formula & symmetry & functional & remark & enthalpy of mixing ΔH_mix from the I213 end members Cu3Se2Cl2 and Cu3S2Cl2 [meV per atom] \\
\hline
rhombohedral Cu6Se3SCl4 & R3 & PBEsol+U & doubtful: it includes the strain energy of another functional's geometry & -0.882 \\
Cu3SeSCl2 & C2 & WC & doubtful: it includes the strain energy of another functional's geometry & -0.674 \\